Simulation summary

excess hole in strained corundum-type In2O3 (ε = −1.5%, 0%) | Our DFT code (PBEsol with a tuned U) | polaron self-trapping energy 0.104 eV | migration energy Em 0.295 eV | optical ionisation energy 1.31 eV
single hole in the rutile polymorph of SnO2 subjected to +1% and −3% strains | HSE with exact exchange tuned to Koopmans' condition for each design | polaron self-trapping energy 0.264 eV | migration energy Em 0.355 eV | optical ionisation energy 1.70 eV | residual energy after hole removal 0.000 eV
hole in MgO under strains of +1% and 0% | Our DFT code (PBEsol with a tuned U) | polaron self-trapping energy 0.326 eV | migration energy Em 0.403 eV | optical ionisation energy 1.93 eV
excess hole in strained corundum-type Al2O3 (ε = 0%, −2%) | HSE with exact exchange tuned to Koopmans' condition for each design | polaron self-trapping energy 0.634 eV | migration energy Em 0.118 eV | optical ionisation energy 2.45 eV | residual energy after hole removal 0.000 eV
single hole in the rutile polymorph of GeO2 subjected to +3% and +1.3% strains | VASP (tuned hybrid, single points) | polaron self-trapping energy 0.147 eV | migration energy Em 0.311 eV | optical ionisation energy 1.68 eV
excess hole in strained corundum-type Ga2O3 (ε = +3%, −1.4%) | Our DFT code (PBEsol with a tuned U) | polaron self-trapping energy 0.585 eV | migration energy Em 0.413 eV | optical ionisation energy 2.24 eV